First-principles data

| compound | system | method | remark | E_t − E_v (+3/+2), a-InGa₃Zn₂O₈ [eV] |
|---|---|---|---|---|
| substitutional nitrogen (N_O) near the interface in an amorphous Al₂O₃-on-InGa₃Zn₂O₈ stack, both layers amorphous | interface 1, depth 0.2 Å into a-InGa₃Zn₂O₈, CN(Al) = 1, CN(Ga) = 1, CN(Zn) = 1 | TASK | one site in one model; a nearby site is lower; a lower state of another sort isn't counted; includes a wider rearrangement of the stack; not converged with the cell's size; the same calculation in HSE06 missed its lab check | 1.37 |